Calculated properties

a-Ta2O5, reaction Ta-O + HBr → Ta-Br + H-O of one molecule with one Ta-O bond, at one 1.9 Å bond picked for a low transition state and for a low product, with the attacked Ta bonded to 5 O, and the leaving O to 2 Ta at an angle of 147° to the bond, with the molecule beside it, before it reacts by r2SCAN+rVV10 (remark: a learned potential made the glass) => d(Ta–O) between the attacked and leaving atoms 1.90 Å, separation between the Ta under attack and the incoming molecule's Br 3.07 Å, r(Br_mol···H_transferred) 1.43 Å, distance between the leaving-group oxygen and the transferring hydrogen 2.76 Å